First-principles data

## 3-atom Rh cluster on Ru(0001), with a full layer of H in fcc hollows, lowest form found, including any reaction with the surface
r2SCAN+rVV10 results
remark: this method missed its lab check; it reacts with the surface, and a lower structure may well be missing
−E_form per atom of the adsorbed cluster, relative to isolated adatoms (positive = stable): 0.76 eV
energy per atom relative to the bulk metal: 1.03 eV
E_bind per atom, free-atom reference (positive = stable): 4.76 eV

## amorphous InGaZnO4 cooled from the melt at 270 K/ps, O atom (bonded to 2 In, 1 Ga and 1 Zn; 3.71 Å from the defect) at interstitial H (charge +1; as a hydroxyl; nearest metals Zn at 2.6 Å, In at 2.6 Å, In at 2.7 Å, Ga at 3.4 Å and Ga at 3.4 Å)
LAK on r2SCAN geometries results
remark: such values missed their lab check; a learned potential made the glass
electric quadrupole coupling constant C_Q of the O-17 nucleus: 3.01 MHz

## In-Zn-O in the amorphous phase (In:Zn at. ratio 1:2), Zn atom (bonded to 4 O at 1.93 to 1.95 Å), defect-free, quenched sample 1
HSE06 on r2SCAN geometries results
remark: such values missed their lab check; a learned potential made the glass; the sign means little, as η is near 1
⁶⁷Zn quadrupole coupling C_Q (eQV_zz/h): 17.9 MHz

## free pair of neutral hafnium and osmium atoms, lowest electronic state found, positive if the Os end is positive
scalar-relativistic r2SCAN results
net electric dipole at a pair distance of 1 Å: -1.50 D
net electric dipole at a pair distance of 1.1 Å: -1.55 D
net electric dipole at a pair distance of 1.2 Å: -1.40 D
net electric dipole at a pair distance of 1.3 Å: -1.29 D
net electric dipole at a pair distance of 1.4 Å: -1.36 D
net electric dipole at a pair distance of 1.5 Å: -1.58 D

## diamond cubic silicon (Fd-3m, #227), beryllium interstitial, in its lowest form at each charge
HSE results
trace of the relaxation volume tensor for q = +1, EF at the VBM: 4.6 Å3
Ω_rel for q = +1 with EF at the conduction-band minimum: 1.8 Å3
sensitivity of the defect formation energy to biaxial tensile strain in the (001) plane, charge state +1, electron chemical potential at the VBM: -36 meV/%
strain derivative of the defect formation energy for uniaxial stress along [110] (tensile strain positive), charge state +1, EF at the VBM, minimum over defect orientations: -46 meV/%
maximum strain derivative of the defect formation energy over orientations, uniaxial tension along [110], charge state +1, Fermi level at the VBM: 13 meV/%

## CH3N* → CH2N* + H* on Al/Rh-terminated RhAl(110)
harmonic transition-state theory on optB88-vdW//rev-vdW-DF2 results
remark: the same calculation in rev-vdW-DF2 missed its lab check on barriers
log₁₀ of the forward rate constant kf (s⁻¹) at 200 °C: 3.3
log₁₀ of the forward rate constant kf (s⁻¹) at 300 °C: 4.9
log₁₀ of the forward rate constant kf (s⁻¹) at 400 °C: 6.0
log10 of the backward rate constant in site⁻¹ s⁻¹ at 300 °C and unit coverages: 5.5

## wurtzite aluminum nitride (P6_3mc, #186), lithium-for-aluminum substitution
HSE results
no-phonon line energy for electron trapping by the defect in charge state -1: 3.78 eV
E_rel (e⁻ capture at q = -1): 0.75 eV
average phonon energy ⟨ħω⟩ for electron trapping at a defect of charge -1: 77 meV
lower bound to the Huang-Rhys S factor for electron capture at a centre in charge state -1: 9.7
classical NMP barrier (e⁻ capture, initial charge state -1): 3.05 eV
free-to-bound emission peak (radiative electron capture, initial q = -1): 3.03 eV

## bare Cu(111) surface, reaction HfCl4 → HfCl3* + Cl* at a full inhibitor layer of 1,3-dimethylimidazol-2-ylidene (bound by IMe → C5H7N2* + ½ H2; 3.4 per nm²), less one molecule per cell,, 1.48 nm² cell, gas at 10 Pa
transition-state theory on rev-vdW-DF2//r2SCAN+rVV10 results
remark: not checked against measurements; the inhibitors move aside, over an unknown barrier; the product can fall back, so it assumes a further step that takes 1 s; with estimated vibrations
base-10 logarithm of the per-site net rate in s⁻¹ at 150 °C, assuming no competing reactions: -4.4
base-10 logarithm of the per-site net rate in s⁻¹ at 250 °C, assuming no competing reactions: -5.9
base-10 logarithm of the per-site net rate in s⁻¹ at 350 °C, assuming no competing reactions: -6.8

## bare Mo(110) surface, reaction Mo(cht)(CO)3 → Mo(cht)(CO)2* + CO* (Mo(cht)(CO)3 = tricarbonyl(cycloheptatriene)molybdenum) at a full inhibitor layer of aniline (bound by aniline → C6H6N* + ½ H2; 2.6 per nm²), less one molecule per cell,, 1.54 nm² cell
optB88-vdW//r2SCAN+rVV10 results
remark: not checked against measurements; a spectator ligand has slipped on or left its metal; an unconfirmed saddle
ETS − E(separated reactants): -3.39 eV
surface reaction barrier starting from the adsorbed state: 1.15 eV
ΔETS = ETS(with inhibitor) − ETS(without inhibitor), best site on each surface: 1.25 eV

## hexagonal Al3Y (P6_3/mmc, #194), chlorine displaced off-center from the yttrium lattice site
LAK + defect scattering theory results
remark: not checked against measurements; another form has nearly the same energy
direction-averaged residual resistivity per atomic percent in the dilute limit: 44.3 μΩ cm per at.%

## bare Rh(111), surface Rh atom (bonded to 9 Rh, and to 2 C of the adsorbate; 0.2 Å above the adsorbate-free surface's top heavy atom; one of 2 alike) beside intact adsorbed MgCp2, coverage 1.01 per nm²
RPBE ΔSCF on r2SCAN+rVV10 geometries results
remark: its lab check passed, but had no case like this; partly dissociated, with a bond stretched by over 18%; at best metastable, as a reacted form is lower
Rh 3d5/2 core-level binding energy relative to EF (calibrated against one experimental peak): 306.96 eV
Rh 3d5/2 chemical shift referenced to the substrate's own Rh 3d5/2 line: -0.26 eV

## the aqueous cleavage of the Si-N bond of Si(NH2)2F-NHSiH3 (a cluster model of silicon nitride) by HF2⁻, 3 further explicit waters, etchant at 1 mol/L, associative path
ωB97M-V/C-PCM//B3LYP-D4 results
remark: this method missed its lab check; the change with temperature is unreliable; probably overstates the barrier, as another protonated group would leave first; another path, with a much lower barrier, may be taken instead; ωB97M-V's Si-N barriers are far below those from measured etch rates
log10 of the pseudo-first-order Eyring rate constant per bond in s⁻¹ at 80 °C and 1 mol/L etchant: 3.5

## zinc-blende GeSi (F-43m), I on Ge's site
r2SCAN with HSE06 band edges results
no-phonon line energy for electron trapping by the defect in charge state +2: 0.76 eV
E_rel (e⁻ capture at q = +2): 0.06 eV
PL band width W(300 K) for electron capture by the +2 state: 0.13 eV

## SiCl3N(CH3)2 on the Si-terminated (110) surface of Mo3Si
r2SCAN+rVV10//rev-vdW-DF2 results
remark: the same calculation in rev-vdW-DF2 missed its lab check on binding energies; an adsorbed state has a lower form, perhaps behind a barrier
ΔG_ads (harmonic approximation, 200 °C, 10 Pa): 0.49 eV
ΔG_ads (harmonic approximation, 300 °C, 10 Pa): 0.76 eV
ΔG_ads (harmonic approximation, 400 °C, 10 Pa): 1.03 eV

## bare TiN(100) slab, tricarbonyl(2,3-dimethylbutadiene)ruthenium adsorbed on a full inhibitor layer of bis(dimethylamino)dimethylsilane (bound by SiMe2(NMe2)2 → SiC4H12N* + C2H6N*; 1.1 per nm²), 1.78 nm² cell
transition-state theory on optB88-vdW//r2SCAN+rVV10 results
remark: not checked against measurements; with estimated vibrations
Arrhenius activation energy of molecular desorption at 250 °C: 0.93 eV
log10 of the molecular desorption rate constant in s⁻¹ at 150 °C: 9.3
log10 of the molecular desorption rate constant in s⁻¹ at 250 °C: 11.5
log10 of the molecular desorption rate constant in s⁻¹ at 350 °C: 12.9

## AgMo6S8 Chevrel phase, r2SCAN structure
r2SCAN with spin–orbit coupling + Boltzmann transport with a constant mean free path results
remark: the same calculation in r2SCAN missed its lab check
ordinary RH at 295 K (H ∥ a, low-field limit, negative if electron-like): -0.713 ×10⁻¹⁰ m³/C
low-field ordinary Hall coefficient RH at 295 K for B ∥ c: -0.888 ×10⁻¹⁰ m³/C
directional mean of the ordinary Hall coefficient for ωcτ ≪ 1 at 295 K (RH < 0 for electrons): -0.771 ×10⁻¹⁰ m³/C

## decomposition of adsorbed SiHN(CH3)2 to adsorbed N(CH3)2 and adsorbed SiH on Co/Si-terminated CoSi(100)
rev-vdW-DF2 results
remark: not checked against measurements
reaction energy relative to isolated adsorbed species, without coadsorbate interactions: 0.21 eV

## clean InN(10-10) surface, reaction SiH4(g) → SiH3* + H* (dissociative adsorption; SiH3 goes to the N atom and H to the In atom) at two bonded surface atoms (bare In and bare N), 1.61 nm² cell
r2SCAN+rVV10 results
q_Bader of the reacting In atom at the TS: 1.50 e
q_Bader of the reacting N atom at the TS: -1.51 e
q_Bader of the reacting Si atom at the TS: 2.77 e
q_Bader of the reacting H atom at the TS: -0.69 e

## cubic Ir (iridium) (Fm-3m, #225), substitutional In on the Ir site at the 1/2⟨110⟩ 60° dislocation, Burgers vector 1/2⟨110⟩, line along ⟨110⟩, glide plane (111), one defect per 8.1 Å of line
RPBE on PBEsol geometries results
remark: the same calculation in r2SCAN missed its lab check in other metals
segregation energy to the dislocation, sign chosen so that positive means attraction: 1.06 eV

## aqueous-phase hydrolysis of the Ga-O linkage by water in the Ga(OH)2(H2O)-OGa(OH)2(H2O) cluster representing Ga2O3, 3 further explicit waters, in pure water, hydrolysis
PBE0-D3(BJ)/SMD//B3LYP-D4 results
remark: this method missed its lab check; includes the metal's uptake of water; the metal may hold too few waters; forms with a further bridge, which can be much lower, were left out
Gibbs free energy of association of the separated reactants into the reactant complex at 25 °C: -13.0 kJ/mol
transition-state Gibbs energy with respect to the separated reactants (Ga–O scission, 25 °C): 23.1 kJ/mol
Gibbs free energy of the product complex relative to the separated reactants at 25 °C: -6.9 kJ/mol

## In-Ga-Zn oxide (amorphous, 1:3:2 metal atomic ratio), Zn atom (neighbours O at 1.92, 1.92, 1.96 and 2.00 Å; nearest metal Zn at 2.80 Å; 2.57 Å from the defect) at an O vacancy (charge +1; the missing O was bonded to 2 In, 1 Ga and 1 Zn; nearest metals In at 1.7 Å, Ga at 1.8 Å, Zn at 2.6 Å, In at 2.6 Å and Ga at 3.7 Å)
r²SCAN results
remark: a learned potential made the glass; this form is never the stable one in HSE06
s-orbital spin population in the atom's PAW sphere: -0.002 electrons
p contribution to the atom's net spin in its projector augmented-wave (PAW) sphere: -0.002 electrons
d-projected spin population within the atomic PAW sphere: 0.005 electrons

## a-Al2O3 (7.2 OH/nm²), C atom (in a molecule with no bond to the surface; bonded to 2 O and C) of intact adsorbed CF3COOH, coverage 0.90 per nm²
r2SCAN ΔSCF on r2SCAN+rVV10 geometries results
remark: not checked against measurements; one small patch, and a learned potential made the glass; the surface is metastable, as it has a lower form; at best metastable, as a reacted form is lower; less sure, as electrons probably drifted into a level that the hole pulls down
ΔBE(C 1s) vs. C bonded to 2 O and C in CF3COOH(g): -1.70 eV
ΔBE_final-state(C 1s) vs. C bonded to 2 O and C in CF3COOH(g): -1.40 eV

## atomic Cl adsorbed on Si-terminated tetragonal WSi2(112)
r2SCAN+rVV10//rev-vdW-DF2 results
remark: the same calculation in rev-vdW-DF2 missed its lab check on binding energies
ΔG_ads (harmonic approximation, 200 °C, 10 Pa): -2.95 eV
ΔG_ads (harmonic approximation, 300 °C, 10 Pa): -2.75 eV
ΔG_ads (harmonic approximation, 400 °C, 10 Pa): -2.55 eV

## gas-phase reaction SiCl3OCH(CH2N(CH3)2)(CH3) → CH3CHCHN(CH3)CH3 + SiCl3OH
CCSD(T)//PBE0-D3(BJ) results
remark: not checked against measurements
ΔrH(298 K): 51.2 kJ/mol

## In-Ga-Zn oxide (amorphous, 2:1:2 metal atomic ratio), Ga atom (bonded to 5 O; 3.36 Å from the defect) at an O vacancy (charge 0; the missing O was bonded to 2 In and 2 Zn; nearest metals Zn at 1.6 Å, Zn at 1.7 Å, In at 1.9 Å, In at 2.6 Å and Ga at 3.4 Å)
r²SCAN results
remark: such values missed their lab check; a learned potential made the glass
⁷¹Ga quadrupolar coupling constant C_Q: -13.0 MHz
EFG asymmetry parameter η: 0.66

## beta-gallia, boron-for-gallium substitution, tetrahedral Ga site, neutral, B relaxed off the site, 1e20 defects/cm³, averaged over directions
r2SCAN + T-matrix and Boltzmann transport results
remark: this method missed its lab check; probably a little high, from the phonon mesh
relative decrease in lattice thermal conductivity κL at 300 K: 14 %
extra thermal resistivity at T = 300 K: 8.7 m K/kW

## Ti/C co-substituted zinc-blende Al0.67Sc0.33N with cation-site Ti and anion-site C fractions of 4.17% and 4.17% respectively, stress-free, one quasi-random Al30Sc16Ti2C2N46 cell
r2SCAN+rVV10 results
effective number of nearest neighbors of N: 3.8
mean bond length around N: 1.956 Å
effective number of nearest neighbors of C: 4.0
mean bond length around C: 1.982 Å

## orthorhombic TiSi2 (titanium disilicide) (Fddd, #70), interstitial oxygen diffusion
PBEsol on rescaled r2SCAN geometries results
remark: not checked against measurements; reaching this path from the most stable site may cost more
3D migration energy barrier Em without zero-point correction: 0.56 eV
ZPE-corrected 3D migration barrier (ZPE from r2SCAN): 0.53 eV

## gas-phase dissociative ionization e⁻ + SiHMeCl2 → SiHCl2 + CH3⁺ + 2 e⁻
ωB97M-V//ωB97X-D3(BJ) results
remark: not checked against measurements
0 K thermochemical limit for the reaction: 13.75 eV

## In-Ga-Zn oxide (amorphous, 5:1:6 metal atomic ratio), O atom (bonded to 1 Ga and 3 Zn at 1.87 to 2.14 Å), defect-free, quenched sample 3
HSE06 on r2SCAN geometries results
remark: such values missed their lab check; a learned potential made the glass; the sign means little, as η is near 1
electric quadrupole coupling constant C_Q of the O-17 nucleus: 4.71 MHz

## HfO2:Gd (Pca2₁, 6.25% cation-site substitution, 1.56% of O sites vacant for charge balance), stress-free, one quasi-random Hf30Gd2O63 cell
r²SCAN results
remark: not checked against measurements
unit-cell parameter a: 5.267 Å
b: 5.049 Å
c-axis lattice constant: 5.092 Å

## a Si dangling bond (backed by two N and one O) with Sb in place of the Si near the interface of Si4O5N2 on Si(001), 1.9 Å into the amorphous Si4O5N2 from interface 1
HSE results
remark: one site in one model; shallow levels aren't counted
defect charge stable across the Si bandgap: 0.00 e